First-principles data

Q: What does r2SCAN+rVV10 give for the reaction Ga(C2H5)3(g) → Ga(C2H5)2* + C2H5* (dissociative adsorption; Ga(C2H5)2 goes to the P atom and C2H5 to the In atom) at the two atoms of one dimer (bare In and bare P) on (2×4) mixed-dimer phase of the bare InP(001) surface (A = 2.77 nm² per surface cell)?
A: The Bader charge of the reacting In atom at the transition state is 0.54 e, the Bader charge of the reacting P atom at the transition state is -0.97 e, the Bader charge of the reacting Ga atom at the transition state is 1.20 e and the Bader charge of the reacting C atom at the transition state is -0.44 e.

Task: estimate the r2SCAN+rVV10 result for the reaction SiMe3(NMe2) → SiMe3* + NMe2* (dissociative adsorption) on bare bixbyite In2O3(111) (1.78 nm² cell).
Answer: Bader charge of the reacting In atom at the transition state 1.91 e, Bader charge of the reacting O atom at the transition state -1.45 e, Bader charge of the reacting Si atom at the transition state 2.95 e and Bader charge of the reacting N atom at the transition state -1.20 e

Q: What does r2SCAN+rVV10 give for the etch step *In + *OH + HF(g) → *In-F + H2O(g) (HF turning OH into H2O, with its F going to In) on amorphous InGaZnO₄ with an OH coverage of 6.9 nm⁻² (surface area of 1.16 nm² per cell) (remark: one patch of a glass that a learned potential made; the saddle covers only a later part of the step; the surface is metastable, as it has a lower form)?
A: The Bader charge of the reacting In atom at the transition state is 2.00 e, the Bader charge of the reacting Zn atom at the transition state is 1.33 e, the Bader charge of the reacting O atom at the transition state is -1.26 e, the Bader charge of the reacting F atom at the transition state is -0.82 e and the Bader charge of the reacting H atom at the transition state is 0.66 e.